We ran r2SCAN+rVV10 on NaC6H3O5N2·H2O (C2) and found that its net magnetic moment is 0.00 μB per atom.

When CSe15O32 (Cm) is calculated with HSE06+D3, the net magnetic moment is 0.00 μB per atom.

We ran r2SCAN+U on Ba2HoCu2CoO7 (Pmc21) (remark: 4f moments left out) and found that its net magnetic moment is 0.00 μB per atom.

We ran DFT-r2SCAN on SrY2F8 (C2/m) and found that its net magnetic moment is 0.00 μB per atom.